Calculated properties

| formula | system | theory | remark | result |
|---|---|---|---|---|
| amorphous SiO2 with 4.1 OH per nm² | reaction O-[C10H23Si]* + MoCl5 → O-MoCl4* + [C10H23Si]Cl at a full inhibitor layer of (dimethylamino)dimethyl(octyl)silane (bound by SiMe2(nOct)(NMe2) + H* → SiC10H23* + C2H7N; 2.8 per nm²), less one molecule per cell,, 1.45 nm² cell, gas at 10 Pa | transition-state theory on optB88-vdW//r2SCAN+rVV10 | not checked against measurements; one patch of a glass that a learned potential made; the reference layer relaxed to a lower form; the slab has a lower form; with estimated vibrations | log10 of the site-normalized net reaction rate in s⁻¹ at 250 °C, with competing channels neglected -21.3; log10 of the site-normalized net reaction rate in s⁻¹ at 400 °C, with competing channels neglected -17.1; log10 of the site-normalized net reaction rate in s⁻¹ at 550 °C, with competing channels neglected -14.3 |
| amorphous HfO₂ with 6.7 OH per 100 Å² of surface | reaction C6H4N3* + H2O → benzotriazole + OH* at a full inhibitor layer of benzotriazole (bound by benzotriazole + OH* → C6H4N3* + H2O; 4.2 per nm²), cell footprint 1.19 nm², gas pressure set to 10 Pa | transition-state theory on r2SCAN+rVV10 | this method missed its lab check on layers' densities and losses; one patch of a glass that a learned potential made; the loss may only thin the layer | log10 of the site-normalized net reaction rate in s⁻¹ at 150 °C, with competing channels neglected 3.6; log10 of the site-normalized net reaction rate in s⁻¹ at 250 °C, with competing channels neglected 4.2; log10 of the site-normalized net reaction rate in s⁻¹ at 350 °C, with competing channels neglected 4.4; log10 of the site-normalized net reaction rate in s⁻¹ at 450 °C, with competing channels neglected 4.4 |
| clean tungsten (110) surface | reaction [C4H9S]* + Mo(cht)(CO)3 → [C4H9S]Mo(cht)(CO)2* + CO (Mo(cht)(CO)3 = tricarbonyl(cycloheptatriene)molybdenum) at a full inhibitor layer of butanethiol (bound by BuSH → C4H9S* + ½ H2; 6.1 per nm²), cell footprint 1.48 nm², gas pressure set to 10 Pa | transition-state theory on optB88-vdW//r2SCAN+rVV10 | not checked against measurements; from a constrained structure, not a true saddle; its electronic state is in doubt; the final products' energy is unknown; with estimated vibrations | log10 of the site-normalized net reaction rate in s⁻¹ at 150 °C, with competing channels neglected -93.1; log10 of the site-normalized net reaction rate in s⁻¹ at 250 °C, with competing channels neglected -76.2; log10 of the site-normalized net reaction rate in s⁻¹ at 350 °C, with competing channels neglected -64.7 |
| TiN (100), bare | reaction [C5HF6O2]* + Mo(CO)6 → [C5HF6O2]Mo(CO)5* + CO at a full inhibitor layer of hexafluoroacetylacetone (enol) (bound by Hhfac → C5HO2F6* + ½ H2; 2.8 per nm²), less one molecule per cell,, cell footprint 1.78 nm², gas pressure set to 10 Pa | transition-state theory on r2SCAN+rVV10 | not checked against measurements; from a constrained structure, not a true saddle; its electronic state is in doubt; the final products' energy is unknown; with estimated vibrations | log10 of the site-normalized net reaction rate in s⁻¹ at 150 °C, with competing channels neglected -28.0; log10 of the site-normalized net reaction rate in s⁻¹ at 250 °C, with competing channels neglected -23.0; log10 of the site-normalized net reaction rate in s⁻¹ at 350 °C, with competing channels neglected -19.6 |